At the PBEsol level, the (0001) surface of D019 Ti3In in P63/mmc shows a surface energy per unit area of 1.90 J m-2.

According to r2SCAN, the (0 2 1) surface plane of Rh2SiZr in Pnma has a surface energy per unit area of 2.19 J m-2.

According to r2SCAN+rVV10, the (11-20) surface plane of AlCdSSb in R3m has a surface energy per unit area of 0.59 J m-2.

At the r2SCAN level, the (1 0 0) surface plane of As12Fe4Na in Im-3 shows a surface energy per unit area of 0.87 J m-2.

At the r2SCAN level, the (2 1 1) surface plane of La12Ni6Pb in Im-3 (without spin polarization) shows a surface energy per unit area of 0.86 J m-2.

At the r2SCAN level, the (0001) surface plane of NZr4 in P-3m1 shows a surface energy per unit area of 1.89 J m-2.

At the r2SCAN level, the (31-2) surface of SbSe2 in C2/m shows a surface energy per unit area of 0.23 J m-2.

At the r2SCAN level, the (0 1 0) surface plane of AlAsSZn in Pmn2_1 shows a surface energy per unit area of 0.45 J m-2.

At the r2SCAN+rVV10 level, the (1 0 3) surface plane of Cd4SSeTe2 in I-42m shows a surface energy per unit area of 0.55 J m-2.

At the r2SCAN level, the (2 1 1) surface plane of BCo6Ta2 in Fm-3m shows a surface energy per unit area of 2.96 J m-2.

According to r2SCAN, the (1 1 -1) surface plane of Ca2Pd2Sn in C2/c has a surface energy per unit area of 0.90 J m-2.

According to r2SCAN, the (1 0 1) surface plane of AgAlS4Zn2 in I-42m (remark: may be polar) has a surface energy per unit area of 0.79 J m-2.

According to r2SCAN, the (1 1 2) surface plane of B3Fe5 in I4/mcm has a surface energy per unit area of 2.70 J m-2.

According to r2SCAN+U, the (3 1 0) surface plane of FFeO in P4_2/m has a surface energy per unit area of 0.56 J m-2.

At the r2SCAN level, the (1 1 0) surface plane of A15 AlNb3 shows a surface energy per unit area of 2.40 J m-2.

According to r2SCAN, the (01-12) surface plane of CdIrO6Sr3 in R-3c has a surface energy per unit area of 1.16 J m-2.

According to r2SCAN+rVV10, the (0 0 1) surface plane of AlO9V3 in C2/c has a surface energy per unit area of 0.71 J m-2.

According to r2SCAN, the (10-13) surface plane of B4TbZr in P6/mmm has a surface energy per unit area of 2.60 J m-2.

At the r2SCAN level, the (1 0 0) surface plane of BeSe2Zn in P-4m2 shows a surface energy per unit area of 0.47 J m-2.

According to r2SCAN, the (1 1 1) surface plane of cuprite (Cu2O) has a surface energy per unit area of 0.83 J m-2.

According to r2SCAN, the (1 1 0) surface plane of Cd2CuGaS4 in I-42m has a surface energy per unit area of 0.49 J m-2.

According to r2SCAN, the (12-32) surface plane of IrO6Sr4 in R-3c has a surface energy per unit area of 1.13 J m-2.

According to r2SCAN, the (1 1 1) surface plane of Ca3Ge4Ir4 in I-43m has a surface energy per unit area of 1.41 J m-2.

At the r2SCAN level, the (10-10) surface of CaTa4O11 in P6322 shows a surface energy per unit area of 1.30 J m-2.